* ScTeI7 (space group R-3): r²SCAN+rVV10 energy above the lowest-energy combination of other phases 24 meV per atom, energy of cohesion 2.56 eV/atom
* P3N5 (space group P21/c): r²SCAN energy above the lowest-energy combination of other phases 24 meV per atom
* Os₃Zr₃Si₂B (space group #189): r²SCAN (remark: with spin-orbit coupling) energy above the lowest-energy combination of other phases 45 meV per atom
* chromium iron phosphide (Cr₂FeP₃) (space group #14): r²SCAN energy above the lowest-energy combination of other phases 49 meV per atom, density of states at the Fermi level 0.34 per eV per atom